1. metathesis reaction RuOF₄ + AlH(CH₃)₂ → RuH(O)F₃ + Al(CH₃)₂F in the gas phase: PBE0-D3(BJ)//ωB97X-D3(BJ) (remark: not checked against measurements; a species has a lower, rearranged form) enthalpy change of the reaction at 298 K -226.5 kJ/mol
2. gas-phase protolysis Ni(Me-amd)2 + N2H4 → Ni(Me-amd)(NH2NH) + HMe-amd, HMe-amd: N,N'-dimethylacetamidine, Me-amd: N,N'-dimethylacetamidinate: PW6B95-D3(BJ)//ωB97X-D3(BJ) (remark: the same calculation in ωB97M-V missed its lab check on transition metals' reaction enthalpies) enthalpy change of the reaction at 298 K 36.7 kJ/mol
3. protolysis of Sb(N(CH₃)₂)3 by HCl in the gas phase, giving Sb(N(CH₃)₂)2Cl and HN(CH₃)₂: PW6B95-D3(BJ)//ωB97X-D3(BJ) enthalpy change of the reaction at 298 K -86.8 kJ/mol
4. gas-phase formation of ScH₂Cl and HCl from ScHCl₂ and H₂ by protonolysis: CCSD(T)//ωB97X-D3(BJ) (remark: the same calculation in ωB97M-V missed its lab check on transition metals' reaction enthalpies) enthalpy change of the reaction at 298 K 219.3 kJ/mol
5. gas-phase protolysis Ir(CH2CHCHCH2)Cp + CH3OH → Ir(CH2CHCHCH2)(CH3O) + CpH: r2SCAN-D4//ωB97X-D3(BJ) (remark: the same calculation in ωB97M-V missed its lab check on transition metals' reaction enthalpies) enthalpy change of the reaction at 298 K 152.5 kJ/mol
6. In(CH₂)(CH₃)₂ + HF abstraction channel of the gas-phase F + In(CH₃)₃ reaction: ωB97M-V//ωB97X-D3(BJ) enthalpy change of the reaction at 298 K -141.7 kJ/mol, ΔG of reaction at 100 °C and 1 bar -149.8 kJ/mol, ΔG of reaction at 200 °C and 1 bar -152.6 kJ/mol, ΔG of reaction at 300 °C and 1 bar -155.5 kJ/mol, ΔG of reaction at 400 °C and 1 bar -158.4 kJ/mol
7. the gas-phase protolysis RhCp(CO)2 + PH3 → Rh(PH2)(CO)2 + CpH: PW6B95-D3(BJ)//ωB97X-D3(BJ) (remark: the same calculation in ωB97M-V missed its lab check on transition metals' reaction enthalpies) enthalpy change of the reaction at 298 K 139.3 kJ/mol
8. gas-phase oxidative addition Ir(EtCp)(CO) + Si2H6 → Ir(EtCp)(SiH3)2(CO): PBE0-D3(BJ)//ωB97X-D3(BJ) (remark: the same calculation in ωB97M-V missed its lab check on transition metals' reaction enthalpies; strong spin-orbit coupling is left out) enthalpy change of the reaction at 298 K -347.0 kJ/mol
9. metathesis reaction RhHCl₂ + BH₃ → RhH₂Cl + BH₂Cl in the gas phase: PBE0-D3(BJ)//ωB97X-D3(BJ) (remark: not checked against measurements) enthalpy change of the reaction at 298 K -66.6 kJ/mol
10. gas-phase formation of Mo(CH₂CHCH₂)₃(SiH₃) and CH₃CHCH₂ from Mo(CH₂CHCH₂)₄ and SiH₄ by silylation: PW6B95-D3(BJ)//ωB97X-D3(BJ) (remark: not checked against measurements) enthalpy change of the reaction at 298 K 6.3 kJ/mol
11. Si(CH₂)(CH₃)₃ + HCl abstraction channel of the gas-phase Cl + Si(CH₃)₄ reaction: PBE0-D3(BJ)//ωB97X-D3(BJ) enthalpy change of the reaction at 298 K -11.2 kJ/mol
12. gas-phase protolysis MgCp2 + HCOOH → Mg(HCOO)Cp + CpH: PBE0-D3(BJ)//ωB97X-D3(BJ) enthalpy change of the reaction at 298 K -57.5 kJ/mol
13. vapor-phase NH₃ addition to RuOF₄ producing Ru(NH₂)(OH)F₄: PBE0-D3(BJ)//ωB97X-D3(BJ) (remark: not checked against measurements; spin-contaminated) enthalpy change of the reaction at 298 K -39.8 kJ/mol
14. gas-phase formation of Nb(HCOO)(CH₃)₂Cl₂ and CH₄ from Nb(CH₃)₃Cl₂ and HCOOH by protonolysis: CCSD(T)//ωB97X-D3(BJ) (remark: the same calculation in ωB97M-V missed its lab check on transition metals' reaction enthalpies) enthalpy change of the reaction at 298 K -144.4 kJ/mol
15. gas-phase formation of PH₂SiH₂Cl and HCl from SiH₂Cl₂ and PH₃ by protonolysis: CCSD(T)//ωB97X-D3(BJ) enthalpy change of the reaction at 298 K 72.9 kJ/mol
16. metathesis reaction SnCl₄ + SiF₄ → SnCl₃F + SiClF₃ in the gas phase: r2SCAN-D4//ωB97X-D3(BJ) (remark: not checked against measurements) enthalpy change of the reaction at 298 K 82.6 kJ/mol